DFT results

GGA-PBE predicts that LiPSe₂ [Cc, #9] has a shortest interatomic distance involving Li of 2.747 Å.